Calculated properties

## Cu (Fm-3m, #225), substitutional-interstitial Si-B pair (Si on the Cu site), supercell size: 108 sites
DFT (r2SCAN) results
Si–B distance in the lowest-energy configuration found: 4.05 Å

## the transition state in the aqueous oxidation of the Si-B bond of Si(OH)3-BH3⁻ (a cluster model of boron-doped silicon) by H2O2, 3 further explicit waters, etchant at 1 mol/L, one-step oxidation; at this point: Si-O forms, B-O forms, Si-B breaks, O-O breaks and H transfer
B3LYP-D4/C-PCM results
r(Si–B_leaving): 2.093 Å
magnitude of the imaginary vibrational frequency: 588 cm⁻¹
Si-O distance (forming bond): 2.095 Å
angle between the forming bond and the leaving-group bond: 73 degrees

## first transition state in the aqueous cleavage of the Si-B bond of Si(OH)3-BH3⁻ (a cluster model of boron-doped silicon) by water, 3 further explicit waters, in pure water, direct path with no adduct; at this point: 2 H transfers
B3LYP-D4/C-PCM results
r(Si–B_leaving): 2.003 Å
magnitude of the imaginary vibrational frequency: 529 cm⁻¹